DFT results

HSE06-D3(BJ) run on α-cristobalite SiO2(101) with 4.9 single silanols per nm², band of the O-H stretch of weakly hydrogen-bonded OH bonded to Si (the higher in wavenumber of 2 such; 3 modes per cell) at the reacting site before the step O-H* + HfI4 → O-HfI3* + HI, 1.6 nm² cell finished: avg. bond length (stretching bonds) = 0.960 angstrom